Task: estimate the transition-state theory on HSE06-D3(BJ)//r²SCAN+rVV10 with a CCSD(T) cluster correction result for the reaction Si-H* + ZrCl4 → Si-ZrCl3* + HCl (ligand exchange on a hydrogen-ended surface) on Si(111) with a monolayer of hydrogen (one H bound to each top Si) (cell area 1.15 nm²) (remark: not checked against measurements).
Answer: decadic logarithm of the unimolecular rate constant (s⁻¹) for reaction of the adsorbed complex at 300 °C -5.4 and decadic logarithm of the unimolecular rate constant (s⁻¹) for reaction of the adsorbed complex at 400 °C -2.8